DFT results

RhPt5 [P4/mmm, tetragonal] | DFT-r2SCAN | density of states within about 0.4 eV of the Fermi level 1.466 states/eV per atom
Sc8ZrN6 [R-3, rhombohedral], neutral Sc vacancy (VSc) (6-fold site), 30-atom simulation cell | DFT-PBEsol | density of states within about 0.4 eV of the Fermi level 0.389 states/eV per atom
PtAg15 [P-6m2, hexagonal], neutral Ag vacancy (VAg) (site 1 of 5), 32-atom simulation cell | DFT-r2SCAN | density of states within about 0.4 eV of the Fermi level 0.277 states/eV per atom
Rb2VBr6 [Fm-3m, cubic], neutral He interstitial (He_{i}), 36-atom simulation cell | HLE17 | density of states within about 0.4 eV of the Fermi level 0.414 states/eV per atom | spin polarisation near the Fermi level 76.88 % | net spin moment of the cell 4 μB | largest spin moment on one atom 1.498 μB
V5Au [Cmmm, orthorhombic] | r²SCAN+SOC | density of states within about 0.4 eV of the Fermi level 0.961 states/eV per atom
MgRh3B [Amm2], neutral Mg-on-Rh antisite (14-fold site), 30-atom cell | MS-PBEl | density of states within about 0.4 eV of the Fermi level 0.585 states/eV per atom
L10 NbIr, Gd dopant on a Nb site (GdNb), sublattice concentration 1/16 | DFT-PBEsol | density of states within about 0.4 eV of the Fermi level 0.810 states/eV per atom | spin polarisation near the Fermi level 0.15 % | net spin moment of the cell 7.106 μB | largest spin moment on one atom 6.897 μB
MgNiZn11 [P-1, triclinic], neutral O interstitial (O_{i}), 26-atom simulation cell | AM05 | density of states within about 0.4 eV of the Fermi level 0.278 states/eV per atom